First-principles data

According to r2SCAN, KAlAs2O7 (space group P-1) (at 600 K) has a cubic forces at classical thermal displacements percent of harmonic of 20, a four phonon percent of heat carrying phonons scattering of 22 and a tunnelling percent of conductivity of 48.

According to r2SCAN, Sr2Bi2O5 (space group P21/c) (at 300 K) has a cubic forces at classical thermal displacements percent of harmonic of 19, a four phonon percent of heat carrying phonons scattering of 14 and a tunnelling percent of conductivity of 27.

At the r2SCAN+rVV10 level, zirconium nitride bromide (space group R-3m) (at 300 K) shows a cubic forces at classical thermal displacements percent of harmonic of 12, a four phonon percent of heat carrying phonons scattering of 6 and a tunnelling percent of conductivity of 1.

At the r2SCAN level, zinc gallium aluminum selenide (Zn3GaAlSe6) (space group R3) (at 600 K) shows a cubic forces at classical thermal displacements percent of harmonic of 27, a four phonon percent of heat carrying phonons scattering of 15 and a tunnelling percent of conductivity of 5.